Calculated properties

r²SCAN predicts that a Ga-for-Hf substitution next to an Al-for-Zr substitution in HZO (HfZrO₄) (Pc) (chemically ordered alloy) has a binding energy (positive if they attract) (Al_Zr(-1) + Ga_Hf(-1) → Al_Zr–Ga_Hf(-2)) of 0.14 eV.

r2SCAN+rVV10 predicts that the (104̄) surface plane of rhenium dioxide trifluoride (ReO₂F₃) (P2₁/c) (terminated by O₀.₅F₀.₅ (out of ReO₂F₂) over Re₀.₅O₀.₅F₀.₅ (out of ReO₂F₂), a half-occupied layer of F, a half-occupied layer of F, Re₀.₅O₁.₅F₁.₅ (out of ReO₂F₂), ReO₁.₅F₁.₅ (out of ReO₂F₂) and F, from the bulk band edges) has an electron affinity of 5.41 eV.

r2SCAN+U predicts that the (314̄2) surface plane of Sr₆BiFe(BO₃)₆ (R3̄) (terminated by 2 O over O) has a filled surface states above valence top of 1.20 eV, an empty surface states below conduction bottom of 0.15 eV and a tensile surface stress averaged over directions of 0.3 N/m.

r²SCAN gives the (001) surface plane of Cu₂AlSe₂S (Cc) (terminated by Se₂S over CuAl and, on the other side, terminated by Cu over CuAl) a mean surface energy of 0.57 J/m² and a mean tensile surface stress averaged over directions of 0.0 N/m.